Simulation summary

With DFT (r2SCAN), we obtain for Ga2CrN3 (C2/m) a magnetic moment per atom of 0.0 μ_B/atom.
With LC-ωPBE, we obtain for full-Heusler NbFe2Al (Fm-3m) (+1% biaxial strain in the (110) plane) a computed E_gap of 5.6 eV.
With PET-MAD-S 1.6 (machine-learned potential), we obtain for LuScSe2 (R3m) a second-order elastic constant C44 of 66.48 GPa, an isotropic Poisson ratio (VRH) of 0.261, a longitudinal wave velocity of the polycrystalline aggregate of 4.537 km/s, a transverse sound velocity vt of the polycrystalline aggregate of 2.582 km/s and a θD from the mean sound velocity of 308.2 K.
With DFT (r2SCAN), we obtain for indium vanadate-V a computed smallest direct gap of 1.988 eV.
With WC, we obtain for La6Al2O (Fm-3m) (+1.5% uniaxial strain along [110], other dimensions held) a D(E) averaged from about 0.2 eV below to about 0.2 eV above EF of 1.052 states/eV per atom.
With SevenNet-0 (machine-learned potential), we obtain for hexagonal WC (P-6m2) (+1.6% uniaxial strain along [0001]) a min. optical phonon freq. at Γ (imag. as negative) of 384.4 cm^-1.
With DFT (PBEsol), we obtain for zinc-blende ZnTe (-0.8% uniaxial strain along [111]) an elastic strain energy of 0.494 meV/atom and a uniaxial stress (tension positive) of -0.645 GPa.
Calculations on LiYS2 (P-3m1) with SevenNet-0 (machine-learned potential) yield a mean atomic volume of 21 Å^3/atom.